crystal  space group  case  theory  work function [eV]
NiSr₂O₃Cl  -  film with its surfaces parallel to the (100) planes, thickness ≈ 8 Å, Co substituted for the outermost Ni  LDA  4.5
(100) IrRuLaB₂ surface  I-4m2  thickness t = 5.9 Å  r2SCAN+SOC  4.1
ZnCuMg₄  -  film with its surfaces parallel to the (100) planes, thickness ≈ 13 Å, Cd substituted for the outermost Mg  optPBE-vdW  4.2
(010) InCa₂ surface  Pnma  thickness t = 5.3 Å  r²SCAN  2.8